Calculated properties

Ba2AgN (space group R3m) was studied in DFT (PBEsol), where its frequency of the lowest Γ-point optical mode (negative values denote imaginary frequencies) equals 54.49 cm⁻¹.
VNi6Cd intermetallic (space group P4/mmm) was studied in PET-OMat-S (machine-learned potential), where its frequency of the lowest Γ-point optical mode (negative values denote imaginary frequencies) equals 106.2 cm⁻¹.